Calculated properties

Task: estimate the r2SCAN+rVV10 result for vacancy-compensated La-doped ZrO2 in the antipolar Pbca structure, 6.25% La on cation sites, 1.56% V_O on O sites (in-plane lattice fixed to the polar phase's (001) plane at +1% biaxial strain, most stable orientation of this phase, one Zr30La2O63 special quasirandom structure) (remark: not checked against measurements).
Answer: energy relative to the polar Pca21 film -9.5 meV per formula unit

Task: estimate the transition-state theory with Eckart tunneling on ωB97M-V//ωB97X-D3(BJ) result for the gas-phase ligand-exchange reaction TiI4 + In(CH3)3 → Ti(CH3)I3 + In(CH3)2I (remark: not checked against measurements; part of the path wasn't followed, so the barrier may be higher).
Answer: log10 of the rate constant in cm³ molecule⁻¹ s⁻¹ (100 °C, high-pressure limit) -17.2, log10 of the rate constant in cm³ molecule⁻¹ s⁻¹ (200 °C, high-pressure limit) -16.8, log10 of the rate constant in cm³ molecule⁻¹ s⁻¹ (300 °C, high-pressure limit) -16.5 and log10 of the rate constant in cm³ molecule⁻¹ s⁻¹ (400 °C, high-pressure limit) -16.3

Task: estimate the PBEsol on HSE06 geometries result for the (Al_B–Be_B) defect complex in hexagonal BN (at the measured lattice, charge 0, spin 1/2, about C1 symmetry, nucleus: N with 3 B at 1.43 to 1.47 Å, 2.46 Å from the atom with the most spin).
Answer: isotropic ¹⁴N hyperfine coupling a 1.83 MHz, axial ¹⁴N hyperfine coupling b (A∥ = a + 2b) 1.41 MHz, quadrupole coupling eQVzz/h of ¹⁴N 0.46 MHz and net spin on the atom (in its Voronoi cell) 0.023 electrons

Task: estimate the PBE0-D3(BJ)//ωB97X-D3(BJ) result for the reactant complex of the gas-phase ligand exchange ZrHCl3 + AlH3 → ZrH2Cl2 + AlH2Cl (singlet) (remark: not checked against measurements).
Answer: enthalpy at 298 K relative to the separated reactants -165.0 kJ/mol

Q: What does r2SCAN+rVV10 give for the reaction La-O + HCl → La-Cl + H-O of one molecule with one La-O bond in LaAlO3 in the amorphous state (reaction product for a single bond of length 2.28 Å selected for low TS energy, target La bound to 6 O, departing O bound to 3 La at 103° and 114° from the bond) (remark: a learned potential made the glass; other bonds change too; the molecule falls apart with no barrier; the attacked bond doesn't fully break)?
A: The distance from the attacked La to the leaving O is 2.49 Å, the distance from the attacked La to the molecule's Cl is 3.07 Å, the distance from the molecule's Cl to the transferred H is 2.64 Å and the distance from the leaving O to the transferred H is 0.97 Å.

Task: estimate the r2SCAN meta-GGA result for polar orthorhombic (Pca21) HfO2 with Ba on 3.12% of the cation sites and Nb on 6.25% of the cation sites (stress-free, one quasi-random Hf29Nb2BaO64 cell, lowest unconstrained path found for polarization reversal in 32 formula units) (remark: not checked against measurements; the saddle is unconfirmed).
Answer: switching barrier 49.6 meV per formula unit

Task: estimate the r2SCAN+rVV10 result for the reaction H2S(g) → S(surface) + H2(g) on initially bare CoSi2(111), ending in a Si-Co-Si trilayer, after adsorbing 3.6 S per nm² (1.10 nm² cell) (remark: not checked against measurements; a rebuilt layer, which a real surface needn't reach).
Answer: mean reaction energy (from zero up to this coverage) -1.29 eV

Q: What does HSE06 + one-dimensional multiphonon theory give for the (Zn_In–Vac_In) defect complex in c-In2O3 (on In bonded to 6 O at 2.18 Å on average and In bonded to 6 O at 2.19 Å on average, magnetization 3 μB per cell at charge +1 and 2 μB per cell at charge 0) (remark: the same atoms are lower as another defect; the spin is unsure; the carrier changes its orbital on the way; the host also self-traps holes; from an extrapolated curve; near or past the s-wave limit, so it only shows fast capture; such values missed their lab check badly, and real capture can be far faster)?
A: The direct multiphonon capture cross-section at 300 K (hole capture at charge 0) is 1.3e-14 cm², the direct multiphonon capture cross-section at 150 K (hole capture at charge 0) is 2.1e-14 cm², the direct multiphonon capture cross-section at 450 K (hole capture at charge 0) is 8.9e-15 cm², the direct multiphonon capture coefficient at 300 K (hole capture at charge 0) is 6.6e-08 cm³/s and the activation energy of the capture cross-section near 300 K (hole capture at charge 0) is -0.02 eV.

Q: What does HSE06 hybrid DFT give for Cr_Hf in HfZrO4 (hafnium zirconium oxide) (Pc) (polar orthorhombic phase, Hf and Zr in alternate (001) planes, charge +1, spin 1/2, about C1 symmetry, nucleus: Hf with 7 O at 2.09 to 2.26 Å, 3.55 Å from the atom with the most spin) (remark: may be spin-contaminated)?
A: The net spin on the atom (in its Voronoi cell) is 0.003 electrons and the net d spin on the atom (in its PAW sphere) is 0.003 electrons.

Task: estimate the HSE06-D3//r2SCAN+rVV10 result for SiHCl3 adsorbed on fluorinated rutile SnO2(110), with 4.7 terminal F and 4.7 bridging F per nm² (coverage 0.78 per nm², intact) (remark: not checked against measurements; depends on the slab's thickness; at best metastable, as a reacted form is lower in r2SCAN+rVV10).
Answer: adsorption energy (negative if bound) -0.50 eV

Q: What does r2SCAN on HSE06 geometries give for the (La_Hf–H_i) defect complex in zircon-type HfSiO4 (charge +2, spin 1, about C1 symmetry, nucleus: O with 1 Si at 1.66 Å and 2 Hf at 2.19 to 2.29 Å, 2.25 Å from the atom with the most spin) (remark: the defect's images may have set the spin's place)?
A: The quadrupole coupling eQVzz/h of ¹⁷O is 3.91 MHz and the net spin on the atom (in its Voronoi cell) is 0.333 electrons.

Q: What does rev-vdW-DF2 give for the band of the rock of NH2 bonded to Si (mixed with the motion of the slab's own bonds; Si-N stretch of NH2 bonded to Si; the higher in wavenumber of 2 such; 5 modes per cell) at the reacting site before the step N-MoF5* + N2H4 → N-MoF4(NHNH2)* + HF (earlier: MoF6 binds at N-H and loses F as HF; one surface proton had also moved) on β-Si3N4(0001) with NH2 and NH coverages of 6.0 and 6.0 nm⁻² (slab model with a cell area of 1.5 nm²) (remark: such values missed their lab check in r2SCAN+rVV10)?
A: The harmonic wavenumber (intensity-weighted mean) is 850 cm-1.

Q: What does r2SCAN on HSE06 geometries give for the (Si_Al–Vac_O) defect complex in θ-Al2O3 (charge 0, spin 1/2, on the Al site with 4 O at a mean 1.77 Å and the O site with 3 Al at a mean 1.79 Å, about C1 symmetry, nucleus: Al with 3 O at 1.81 to 1.87 Å and 1 Si at 2.45 Å, 2.99 Å from the atom with the most spin) (remark: the isotropic part lacks core polarization)?
A: The isotropic ²⁷Al hyperfine coupling a is 53.6 MHz and the axial ²⁷Al hyperfine coupling b (A∥ = a + 2b) is 17.5 MHz.

Q: What does DD-PBE0 give for Cl on O's site in amorphous In-Ga oxide (In:Ga = 1:5) (remark: a learned potential made the glass; not checked against measurements; some of its traps are shallow in r2SCAN, and may ionise in a larger cell)?
A: The standard deviation over sites of the transition level (+1/-1) is 0.34 eV.

Task: estimate the r2SCAN meta-GGA result for a Zn atom (bonded to 4 O; 3.87 Å from the defect) at interstitial H (charge -1; as a hydroxyl; nearest metals Ga at 2.4 Å, Zn at 2.7 Å, Ga at 2.8 Å, Ga at 3.0 Å and Ga at 3.0 Å) in a-GaZnO (Ga:Zn = 2:1) (remark: such values missed their lab check; a learned potential made the glass; metals trap two of the electrons).
Answer: quadrupole coupling C_Q of ⁶⁷Zn 21.5 MHz and field-gradient asymmetry η 0.24

Q: What does DD-r2SCAN give for the (Zn_Si–Co_i) defect complex in diamond cubic Si (spin magnetic moments of 1 and 2 μB in charge states 0 and -1, respectively) (remark: the spin is unsure; such values missed their lab check)?
A: The relaxation energy (charge 0, from the geometry of charge -1) is 0.09 eV, the Huang Rhys factor (charge 0, from the geometry of charge -1) is 4.5, the effective phonon energy (charge 0, along the 0/-1 configuration coordinate) is 19 meV, the relaxation energy (charge -1, from the geometry of charge 0) is 0.12 eV, the Huang Rhys factor (charge -1, from the geometry of charge 0) is 5.2 and the effective phonon energy (charge -1, along the 0/-1 configuration coordinate) is 22 meV.